First-principles data

austenite (Fe); DFT-LDA (remark: not the ground state); density of states within about 0.2 eV of the Fermi energy 1.784 states/eV per atom; avg. Fermi velocity v_F 3.501 10⁵ m/s; maximum atom-resolved spin moment 0.000 Bohr magnetons; vs expt.: ordered moment = 0.7 μB (γ, for Fe, neutron diffraction)